compound; symmetry; system; functional; remark; result
C; Fd-3m; Sn on C's site next to a vacancy of C, net spin 2 μB at charge 0 and 1 μB at charge -1; r²SCAN; such energies were too low in their lab check; "vertical optical transition energy for electron ionization at q = -1 2.52 eV; vertical emission energy for recombination of a valence band hole with the defect in charge state -1 1.84 eV"
the reactant complex of the gas-phase reaction MoOCl4 + Si(OH)3(Si(OH)3) → MoO(Si(OH)3)Cl3 + SiCl(OH)3; -; "singlet; second reactant: a molecular model of an oxygen vacancy, which is an Si-Si bond; surface modeled: silica"; PBE0-D3(BJ)//ωB97X-D3(BJ); not checked against measurements; H_rel (298 K, separated reactants as zero) -68.5 kJ mol⁻¹
regular O atom (as a self-trapping site) near the interface of amorphous HfO2 on amorphous InGaZn4O7; -; distance to interface 1 = 2.3 Å, in a-InGaZn4O7, nearest neighbors 1 × Ga, 1 × In, 1 × Zn; HISS; "one site in one model; shallow levels aren't counted"; charge state stable throughout the band gap of amorphous InGaZn4O7 0.00 e
short-circuited Hf/wz-Zn0.67Mg0.33O/Hf heterostructure with all layers (0001)-oriented; -; 8 cation layers thick, ordered alloy with zigzag minority-cation chains, hcp Hf strained to match the film, single domain; LDA on r2SCAN+rVV10 geometries; "the same calculation in r2SCAN+rVV10 missed its lab check; an interface reacted; a band edge is near the Fermi level in r2SCAN+rVV10, so carriers may spill into the film; includes any change in the interface's bonding"; ΔφBn on switching P from pointing toward the electrode to pointing away from it -0.13 eV
Ti-O bond-breaking step in wet etching of TiO2 (modeled by the Ti(OH)3-OTi(OH)3 cluster) by liquid water; -; hydrolysis, 1 extra explicit water, pure water; PBE0-D3(BJ)/SMD//B3LYP-D4; "this method missed its lab check; includes the metal's uptake of water; the metal may hold too few waters; forms with a further bridge, which can be much lower, were left out"; "free energy of the pre-reaction complex with respect to the isolated reactants at 25 °C 3.5 kJ mol⁻¹; Gibbs energy of activation Δ‡G from separated reactants (titanium–oxygen bond cleavage, T = 25 °C) 49.1 kJ mol⁻¹; G(product complex) − G(separated reactants) at 25 °C 30.3 kJ mol⁻¹"
*SiIN(C(CH3)(NCH3))(CH3) → *SiN(C(CH3)(NCH3))(CH3) + *I on CoSi2(110) (Co/Si-term.); -; -; harmonic transition-state theory on RPBE//rev-vdW-DF2; the barrier may be too low, as DFT didn't follow the whole path; "log10(kf/s⁻¹) at 200 °C 7.0; log10(kf/s⁻¹) at 300 °C 7.9; log10(kf/s⁻¹) at 400 °C 8.6; log10 of the reverse rate constant in s⁻¹ at 300 °C, per site at unit coverages -2.9"
the reactant complex of the gas-phase oxidative addition Ir(C2H4)(acac) + CH3OH → IrH(C2H4)(CH3O)(acac); -; "singlet; acac: acetylacetonate"; ωB97X-D3(BJ); -; "ΔS(298 K, 1 bar) relative to separated reactants -167.5 J/(mol K); overall charge on the first reactant's atoms by Hirshfeld (stockholder) partitioning -0.24 e"
alpha-quartz silicon dioxide; No. 154; complex formed by Li in an interstitial position and Zr replacing Si, global-minimum configuration found for each charge state; HSE; "the supercell may bias an open shell's anisotropy; it may have changed its form; not checked against measurements"; "defect level E(+1/0) − Ev, (001) biaxial strain of -2% 6.117 eV; defect level E(+1/0) − Ev, (001) biaxial strain of +2% 5.615 eV"
oxygen vacancy (V_O) in the vicinity of the β-Ga2O3(-201)/amorphous SiO2 interface; -; 4.2 Å into the amorphous SiO2 from interface 2, at a site bonded to 2 Si, Fermi level at the VBM of β-Ga2O3, against O2 molecules; r²SCAN; "one site in one model; not checked against measurements"; "formation energy (q = +2) 1.38 eV; formation energy (q = +1) 3.59 eV; formation energy (q = 0) 6.17 eV"
amorphous In-Ga-Zn oxide (In:Ga:Zn = 5:1:6); -; 90 O atoms, defect-free, quenched sample 6; r²SCAN; "not checked against measurements; a learned potential made the glass"; "one-sigma scatter of initial-state 1s BE shifts among O atoms 0.31 eV; minimum initial-state O 1s binding energy shift relative to the mean -0.68 eV; initial-state EB,max − ⟨EB⟩ for the O 1s level of these atoms 0.93 eV"
O-vacancy defect in amorphous In2O3; -; sample #1, 180 atoms; HSE06 (relaxed in HSE06) + transition-state theory with r2SCAN prefactors; "a learned potential made the glass; not checked against measurements; corrected for the glass's own relaxation; a lower path may be missing"; Arrhenius pre-exponential of the diffusivity as log10(D0 in cm²/s), q = +2, T = 100–400 °C -1.5
bare θ-TaN(0001), ending in Ta; -; ordered monolayer of the thiol C4H10S (R-SH → RS* + ½ H2, R = butyl), areal density 5.38 nm⁻², 2-molecule supercell; rev-vdW-DF2; -; "gauche defect count of the molecular tails 0 per cell; mean number of surface anchoring bonds 3 per molecule; average adsorbate–substrate bond length d(S–Ta) 2.52 Å"
silicon-I; -; substitutional Ba, q = +1, S = 1/2, Ba displaced from the lattice site; HSE06 (partly with r2SCAN force constants) + T-matrix; "not checked against measurements; leaves out scattering by the defect's spin or reorientation; from a small supercell, whose images affect the defect strongly; rough, as an atom is too loosely held to be harmonic"; lowest resonance frequency of phonon scattering from scattering phase shifts, sharp and broad resonances alike 0.54 THz
TaB2; P6/mmm; F migration by the interstitial mechanism, at the highest saddle for diffusion in three dimensions, F next to 2 B; r²SCAN; the real crystal is probably full of vacancies, unlike this ideal one; "partial charge on fluorine from Bader analysis -1.03 e; QTAIM atomic basin volume of F 7.5 Å^3"
antipolar orthorhombic (Pbca) HfO2 with Sc on 12.5% of the cation sites and compensating vacancies on 3.12% of the O sites; -; clamped to the polar phase's (001) plane at 0% biaxial strain, in its own lowest orientation, one quasi-random Hf28Sc4O62 cell; r2SCAN+rVV10; -; "Sc effective coordination number 6.3; mean bond length of scandium atoms 2.141 Å; Hf effective coordination number 6.6; mean bond length of hafnium atoms 2.123 Å; O effective coordination number 3.4; mean bond length of oxygen atoms 2.125 Å"
bare hexagonal La2O3(0001); -; reaction MoO2Cl2 → MoO2Cl* + Cl* (dissociative adsorption), surface cell area 1.20 nm²; r2SCAN+rVV10; "this method missed its lab check on barriers; a higher saddle may lie on the way; a lower path may exist; the saddle covers only a later part of the step; the saddle covers only part of the step"; barrier for the reverse reaction 1.08 eV